First-principles data

Compound; Space group; Method; Unscreened plasma energy of free electrons [eV]; Least unscreened plasma energy over polarisations [eV]; Lowest plasmon [eV]; Plasmonic quality −ε1/ε2 at 633 nm; Sunlight absorbed by an opaque piece [%]; Daylight through a 10 nm film [%]
NiCoSe4; P2/m; r2SCAN+rVV10; 3.76; 2.81; 21.37; 0.02; 44; 23
MgAgAl; Amm2; DFT (r2SCAN); 4.44; 4.36; 11.47; 0.90; 24; 16